Simulation summary

1. orthorhombic Cu$_{6}$Ga$_{6}$Zr (space group No. 71): r2SCAN meta-GGA principal EFG component V$_{zz}$ at the Zr site 1.70 ×10²¹ V/m², quadrupole asymmetry parameter for zirconium 0.69, absolute value of the nuclear quadrupole coupling constant of zirconium 7.23 MHz, highest NQR transition frequency for Zr 2.01 MHz
2. triclinic Ag$_{2}$Cl$_{6}$Cr (space group No. 2): r2SCAN+U+rVV10 principal EFG component V$_{zz}$ at the Ag site -4.11 ×10²¹ V/m², quadrupole asymmetry parameter for silver 0.47, principal EFG component V$_{zz}$ at the Cr site 1.79 ×10²¹ V/m², quadrupole asymmetry parameter for chromium 0.06, absolute value of the nuclear quadrupole coupling constant of chromium 6.50 MHz, highest NQR transition frequency for Cr 3.25 MHz
3. beta-Ge$_{2}$Mo (space group No. 139): r2SCAN meta-GGA principal EFG component V$_{zz}$ at the Mo site -2.55 ×10²¹ V/m², quadrupole asymmetry parameter for molybdenum 0.00, absolute value of the nuclear quadrupole coupling constant of molybdenum 1.36 MHz, highest NQR transition frequency for Mo 0.408 MHz, principal EFG component V$_{zz}$ at the Ge site -0.68 ×10²¹ V/m², quadrupole asymmetry parameter for germanium 0.00
4. tetragonal HfIn$_{3}$Sc$_{12}$ (space group No. 123): r2SCAN meta-GGA principal EFG component V$_{zz}$ at the Hf site -4.03 ×10²¹ V/m², quadrupole asymmetry parameter for hafnium 0.00, absolute value of the nuclear quadrupole coupling constant of hafnium 328 MHz, highest NQR transition frequency for Hf 70.3 MHz
5. hexagonal AuPd$_{6}$Sb (space group No. 187): r2SCAN meta-GGA principal EFG component V$_{zz}$ at the Sb site -1.50 ×10²¹ V/m², quadrupole asymmetry parameter for antimony 0.00, absolute value of the nuclear quadrupole coupling constant of antimony 19.7 MHz, highest NQR transition frequency for Sb 5.91 MHz
6. orthorhombic Sc$_{2}$Si$_{4}$W$_{3}$ (space group No. 62): r2SCAN meta-GGA principal EFG component V$_{zz}$ at the Sc site -1.01 ×10²¹ V/m², quadrupole asymmetry parameter for scandium 0.77, absolute value of the nuclear quadrupole coupling constant of scandium 5.36 MHz, highest NQR transition frequency for Sc 1.07 MHz
7. vivianite-type Mg$_{3}$(PO$_{4}$)$_{2}$·8H$_{2}$O: r2SCAN+rVV10 principal EFG component V$_{zz}$ at the P site 1.13 ×10²¹ V/m², quadrupole asymmetry parameter for phosphorus 0.47
8. monoclinic AlBr$_{2}$CuI$_{2}$ (space group No. 5): r2SCAN+rVV10 principal EFG component V$_{zz}$ at the Cu site 1.00 ×10²¹ V/m², quadrupole asymmetry parameter for copper 0.59, absolute value of the nuclear quadrupole coupling constant of copper 5.32 MHz, highest NQR transition frequency for Cu 2.81 MHz, principal EFG component V$_{zz}$ at the Al site -0.25 ×10²¹ V/m², quadrupole asymmetry parameter for aluminum 0.78
9. orthorhombic Cu$_{2}$Y$_{3}$ (space group No. 65): r2SCAN meta-GGA principal EFG component V$_{zz}$ at the Cu site -6.60 ×10²¹ V/m², quadrupole asymmetry parameter for copper 0.22, absolute value of the nuclear quadrupole coupling constant of copper 35.1 MHz, highest NQR transition frequency for Cu 17.7 MHz
10. Ba4Pt2Au (space group I-42d): r2SCAN meta-GGA principal EFG component V$_{zz}$ at the Ba site -3.54 ×10²¹ V/m², quadrupole asymmetry parameter for barium 0.19, absolute value of the nuclear quadrupole coupling constant of barium 20.2 MHz, highest NQR transition frequency for Ba 10.1 MHz
11. trigonal CdSSeZn (space group No. 156): r2SCAN meta-GGA principal EFG component V$_{zz}$ at the Se site -0.40 ×10²¹ V/m², quadrupole asymmetry parameter for selenium 0.00, principal EFG component V$_{zz}$ at the S site 1.43 ×10²¹ V/m², quadrupole asymmetry parameter for sulfur 0.00, absolute value of the nuclear quadrupole coupling constant of sulfur 2.40 MHz, highest NQR transition frequency for S 1.20 MHz
12. triclinic BaLa$_{2}$O$_{8}$Te (space group No. 2): r2SCAN meta-GGA principal EFG component V$_{zz}$ at the Ba site -23.5 ×10²¹ V/m², quadrupole asymmetry parameter for barium 0.30, absolute value of the nuclear quadrupole coupling constant of barium 134 MHz, highest NQR transition frequency for Ba 68.0 MHz, principal EFG component V$_{zz}$ at the La site 9.81 ×10²¹ V/m², quadrupole asymmetry parameter for lanthanum 0.44
13. tetragonal AsCaFRu (space group No. 129): r2SCAN meta-GGA principal EFG component V$_{zz}$ at the Ca site -0.03 ×10²¹ V/m², principal EFG component V$_{zz}$ at the Ru site 4.70 ×10²¹ V/m², quadrupole asymmetry parameter for ruthenium 0.00, absolute value of the nuclear quadrupole coupling constant of ruthenium 52.2 MHz, highest NQR transition frequency for Ru 15.7 MHz, principal EFG component V$_{zz}$ at the As site -6.61 ×10²¹ V/m²
14. tetragonal RbScSe$_{4}$ (space group No. 125): r2SCAN+rVV10 principal EFG component V$_{zz}$ at the Rb site -4.29 ×10²¹ V/m², quadrupole asymmetry parameter for rubidium 0.00, absolute value of the nuclear quadrupole coupling constant of rubidium 13.9 MHz, highest NQR transition frequency for Rb 6.93 MHz, principal EFG component V$_{zz}$ at the Sc site 1.23 ×10²¹ V/m², quadrupole asymmetry parameter for scandium 0.00
15. PrRu2Si2 (space group I4/mmm): r2SCAN meta-GGA principal EFG component V$_{zz}$ at the Ru site 5.75 ×10²¹ V/m², quadrupole asymmetry parameter for ruthenium 0.00, absolute value of the nuclear quadrupole coupling constant of ruthenium 63.9 MHz, highest NQR transition frequency for Ru 19.2 MHz, principal EFG component V$_{zz}$ at the Si site 3.15 ×10²¹ V/m², quadrupole asymmetry parameter for silicon 0.00
16. hexagonal GaZn$_{15}$ (space group No. 187): r2SCAN meta-GGA principal EFG component V$_{zz}$ at the Ga site 8.33 ×10²¹ V/m², quadrupole asymmetry parameter for gallium 0.00, absolute value of the nuclear quadrupole coupling constant of gallium 34.4 MHz, highest NQR transition frequency for Ga 17.2 MHz
17. cubic CaCu$_{3}$Ir$_{4}$O$_{12}$ (space group No. 204): r2SCAN meta-GGA principal EFG component V$_{zz}$ at the Ca site 0.00 ×10²¹ V/m², principal EFG component V$_{zz}$ at the Cu site -5.53 ×10²¹ V/m², quadrupole asymmetry parameter for copper 0.47, absolute value of the nuclear quadrupole coupling constant of copper 29.4 MHz, highest NQR transition frequency for Cu 15.2 MHz, principal EFG component V$_{zz}$ at the O site -10.8 ×10²¹ V/m²
18. La3CuSe6 (space group P21/m): r2SCAN+rVV10 principal EFG component V$_{zz}$ at the Cu site -1.79 ×10²¹ V/m², quadrupole asymmetry parameter for copper 0.38, absolute value of the nuclear quadrupole coupling constant of copper 9.54 MHz, highest NQR transition frequency for Cu 4.88 MHz
19. Sc5Sb (space group P-62m): r2SCAN meta-GGA principal EFG component V$_{zz}$ at the Sb site -4.50 ×10²¹ V/m², quadrupole asymmetry parameter for antimony 0.00, absolute value of the nuclear quadrupole coupling constant of antimony 59.1 MHz, highest NQR transition frequency for Sb 17.7 MHz
20. tetragonal Ca$_{3}$Pd$_{5}$Zn$_{2}$ (space group No. 127): r2SCAN meta-GGA principal EFG component V$_{zz}$ at the Zn site -5.49 ×10²¹ V/m², quadrupole asymmetry parameter for zinc 0.07, absolute value of the nuclear quadrupole coupling constant of zinc 16.2 MHz, highest NQR transition frequency for Zn 4.85 MHz
21. orthorhombic CaMg$_{2}$Pd (space group No. 63): r2SCAN meta-GGA principal EFG component V$_{zz}$ at the Ca site 2.43 ×10²¹ V/m², quadrupole asymmetry parameter for calcium 0.68, absolute value of the nuclear quadrupole coupling constant of calcium 2.40 MHz, highest NQR transition frequency for Ca 0.489 MHz, principal EFG component V$_{zz}$ at the Mg site 0.85 ×10²¹ V/m², quadrupole asymmetry parameter for magnesium 0.97
22. orthorhombic Au$_{2}$Ge$_{2}$Sr$_{5}$ (space group No. 64): r2SCAN meta-GGA principal EFG component V$_{zz}$ at the Ge site 9.66 ×10²¹ V/m², quadrupole asymmetry parameter for germanium 0.61, absolute value of the nuclear quadrupole coupling constant of germanium 45.8 MHz, highest NQR transition frequency for Ge 7.40 MHz
23. tetragonal PdSb$_{4}$Si$_{2}$Ti$_{8}$ (space group No. 121): r2SCAN meta-GGA principal EFG component V$_{zz}$ at the Ti site 1.86 ×10²¹ V/m², quadrupole asymmetry parameter for titanium 0.99, absolute value of the nuclear quadrupole coupling constant of titanium 11.1 MHz, highest NQR transition frequency for Ti 2.13 MHz, principal EFG component V$_{zz}$ at the Pd site -0.11 ×10²¹ V/m², quadrupole asymmetry parameter for palladium 0.00
24. hexagonal GaHf$_{2}$N (space group No. 194): r2SCAN meta-GGA principal EFG component V$_{zz}$ at the Hf site 5.64 ×10²¹ V/m², quadrupole asymmetry parameter for hafnium 0.00, absolute value of the nuclear quadrupole coupling constant of hafnium 459 MHz, highest NQR transition frequency for Hf 98.4 MHz, principal EFG component V$_{zz}$ at the Ga site -14.7 ×10²¹ V/m², quadrupole asymmetry parameter for gallium 0.00